DFT results

[HSE06 on r2SCAN geometries] amorphous In-Ga-Zn oxide (In:Ga:Zn = 1:3:2), O atom (bonded to 2 Ga and 2 Zn; 3.88 Å from the defect) at interstitial H (charge +1; as a hydroxyl; nearest metals Ga at 2.3 Å, Ga at 2.4 Å, Zn at 2.5 Å, Zn at 2.9 Å and Ga at 3.1 Å) (remark: such values missed their lab check; a learned potential made the glass; includes a lasting rearrangement of the glass): ¹⁷O quadrupole coupling constant (C_Q) = 3.17 MHz
[transition-state theory on rev-vdW-DF2//r2SCAN+rVV10] Ge(111), with one H on each top Ge atom, etch step (*Ge)3GeH + NF2(g) → (*Ge)3Ge• + NHF2(g) (NF2• taking H), 1.25 nm² cell (remark: r2SCAN+rVV10 missed its lab check on barriers; semilocal DFT tends to lower or remove radicals' barriers): log10 of the forward rate per vacant site (s⁻¹) from the gas at a reactant partial pressure of 1 Torr and 25 °C = 2.5, log10 of the forward rate per vacant site (s⁻¹) from the gas at a reactant partial pressure of 1 Torr and 250 °C = 2.6, log10 of the forward rate per vacant site (s⁻¹) from the gas at a reactant partial pressure of 1 Torr and 600 °C = 2.8, base-10 logarithm of the first-order rate constant in s⁻¹ for reaction of the adsorbed reactant at 25 °C = 10.9